Computed values

bixbyite scandium oxide, Hᵢ center, net spin moment: 0 μB for charge +1, 1 μB for charge 0
functional: HISS
remark: one charge is never the lowest (negative U); such values missed their lab check
reorganization energy in charge state +1, from the optimized geometry of charge state 0: 5.67 eV

pristine (1̄11) facet of m-HfO₂, recoil ejection of Hf from the surface, kick 50° from the outward normal at a random open azimuth to the Hf atom, which has 6 Hf-O bonds to the surface and lies 0.91 Å below the highest atom, 1.31 nm² cell at 0 K, one trajectory after a recoil of 37.87 eV, the departing fragment being the kicked atoms with any ligands that hung on them, less any that have broken away
functional: r2SCAN molecular dynamics
peak force opposing the fragment's departure: 7.18 eV/Å
fragment rise at F_max: 3.39 Å